Formula  Space group  Case  Theory  Computed band gap [eV]
Ga2In2P3As(11-20) slab  R3m, rhombohedral  film 8.2 angstroms in thickness  HSE06  2.0
Ga3Sc5O12  R3, rhombohedral  -  r²SCAN  5.0
NaCu4S4  P-3m1  -  SCAN  0.0
CuPt  -  (11-20)-oriented film, thickness ≈ 10 Å, indexed as {110} in the underlying cubic cell, Ag substituted for the outermost Cu  r²SCAN  0.0